In3GaO6 (Ia-3) / r²SCAN with HSE06 band edges / p-type Fermi-level pinning energy relative to the valence band maximum 0.99 eV / n-type Fermi-level limit below the conduction band edge -1.64 eV
VMo₀.₇₅P₀.₂₅O₅ (P4/n), random substitutional alloy / r²SCAN+U+rVV10 / E_form -2.2 eV/atom
Cr₃Ir(100) slab (Pm3̄n), outermost layer a half layer of Cr, subsurface Cr₂Ir / DFT (r2SCAN) / Δz of surface Cr (positive away from the slab center) 0.08 Å
Fe₂Al₃Si(110) slab (Fd3̄m), outermost layer a half layer of Fe, subsurface 2 Al and, on the other side, outermost layer a half layer of Fe, subsurface Fe₂Al₂Si / DFT (r2SCAN) / γ_avg 1.74 J/m2 / azimuthally averaged mean surface stress (tensile > 0) 1.8 N/m